Crystal, Symmetry, System, Theory, Remark, "Change in the relaxed work of separation per Cr atom (its segregation energy from the crystal to the new surface, negative if it embrittles) [eV]", Relative change in the relaxed work of separation (from the pure crystal's) [%], Relaxed work of separation (both faces together) [J/m²]
MoSi2, I4/mmm, "decohesion at a (001) layer of chromium atoms substituting for molybdenum, C11b structure, 2.44 Cr per nm² or 1 per 4 primitive cells of the plane, neutral cell, cut between atomic planes 1.33 Å apart, with Si outermost on both sides", RPBE on rescaled r2SCAN geometries, not checked against measurements, -0.14, -1.2, 4.29